compound, space group, system, method, remark, result, experimental value
Cu5Co3, No. 187, -, PBE, -, length of lattice vector a 4.047 Å; unit-cell edge length c 7.113 Å; ρ_calc 8.140 g/cm^3; mean NN distance 2.320 Å; minimum first-shell distance around Co 2.250 Å; distance from Co to its farthest first-shell neighbor 2.641 Å, -
rock-salt KF, -, +1.6% biaxial strain in the (001) plane, MACE-MPA-0 (machine-learned potential), -, strain energy 2.107 meV atom⁻¹; direction-averaged in-plane stress σip (positive for tension) 1.016 GPa, -
HfRuMoN3, No. 107, on the lattice of HfTiMoN3, PBEsol, doubtful, mean density of states in a window of roughly ±0.2 eV centred on EF 0.804 states/eV per atom, -
karrooite (MgTi2O5), -, -1% biaxial strain in the (100) plane, PBEsol, -, theoretical direct band gap 2.853 eV, "unstrained MgTi2O5 (pseudobrookite, Cmcm): band gap = 3.4 eV"
Pb2ZrSnO6, No. 99, -, PBEsol, -, ΔHf -2.01 eV per atom, -
Pb3Tl2O5F2, No. 139, -, r2SCAN, doubtful: it includes the strain energy of another functional's geometry, ΔHf -1.17 eV per atom, -
FeSbO4, No. 22, -, r2SCAN, -, maximum site-projected spin moment 3.863 Bohr magnetons, -
La2YAlO6, No. 148, -, HSE06, -, theoretical direct band gap 6.326 eV, -